DFT results

crystal	case	theory	remark	phonon frequency f_50 at 50% of the accumulated κ_ph [THz]	MFP below which phonons contribute 50% of the lattice thermal conductivity [nm]
3C-GaP	Ge_P defect, -1 charge state, 1 × 10²⁰ defects per cm³, at 300 K within the relaxation time approximation, excluding scattering by free carriers	HSE06 (partly with r²SCAN force constants) + T-matrix and Boltzmann transport	the same calculation in r2SCAN missed its lab check on dopants that give free carriers; the defect's scattering is probably a little low	1.8	680